First-principles data

MnNiGe in P63/mmc, spins up-up-down-down by MVS -> calculated band gap 0.00 eV
LiCaBi in P63/mmc, hexagonal by LDA (VWN) -> calculated band gap 0.00 eV